Computed values

PW91 run on LiFe6Ga4 [R-3m], -4.5% biaxial strain in the (0001) plane, other dimensions held finished: density of states N(E) averaged over approximately E_F ± 0.4 eV = 0.559 states/eV per atom, near-E_F spin polarization = -16.51 %, largest local spin magnetic moment μ_spin = 1.863 μB